tetragonal NbMgCs2Te4 in I-42m
functional: r²SCAN
shear modulus: 9 GPa
Young's modulus: 23 GPa

ZrTiCr2Ge2 in P21/m
functional: r²SCAN
shear modulus: 78 GPa
Young's modulus: 193 GPa

rhombohedral Cu2Ni2Co in R-3m
functional: r²SCAN
shear modulus: 79 GPa
Young's modulus: 209 GPa

W2Si in I4/mcm
functional: r²SCAN
shear modulus: 145 GPa
Young's modulus: 375 GPa

TiWO4 in P-1, no spin
functional: r²SCAN
shear modulus: 96.5 GPa
Young's modulus: 254 GPa

triclinic Ti5Ca2O12 in P-1
functional: r²SCAN
shear modulus: 77 GPa
Young's modulus: 201 GPa

tetragonal CuY in I41/amd
functional: r²SCAN
shear modulus: 14.9 GPa
Young's modulus: 41.7 GPa

monoclinic RhF2 in P21/c
functional: r²SCAN
shear modulus: 24 GPa
Young's modulus: 65 GPa

tetragonal TiCoN in P4/nmm
functional: r²SCAN
shear modulus: 138 GPa
Young's modulus: 349 GPa

tetragonal BeCo2 in I4/mcm
functional: PBEsol
shear modulus: 93 GPa
Young's modulus: 242 GPa

triclinic Al2P2O8 in P-1
functional: r²SCAN
shear modulus: 25 GPa
Young's modulus: 56 GPa
experiment: Al2P2O8 (α-quartz type, P3121): shear modulus = 33.02 GPa (298 K, Hill average from single-crystal constants, ultrasonic pulse)

tetragonal Mn3Ta2Zr2 in I4/mmm
functional: r²SCAN
shear modulus: 61 GPa
Young's modulus: 157 GPa

orthorhombic MnW2B4 in Immm
functional: r²SCAN
shear modulus: 176 GPa
Young's modulus: 436 GPa

monoclinic RuCoLaCaO6 in P21
functional: r²SCAN+U
shear modulus: 65 GPa
Young's modulus: 172 GPa

Sc2OsCd in P4/mmm
functional: r²SCAN+rVV10
shear modulus: 52 GPa
Young's modulus: 133 GPa

trigonal Mg2BaSb2 in P-3m1
functional: r²SCAN
shear modulus: 27 GPa
Young's modulus: 67 GPa